Q: What does ωB97X-V give for an intermediate of the gas-phase insertion Ru(CH3)Cp(CO)2 + SiF2 → Ru(SiF2CH3)Cp(CO)2 (total spin 0, having both the existing and the new bonds)?
A: The net Hirshfeld charge on the first reactant moiety is 0.09 e.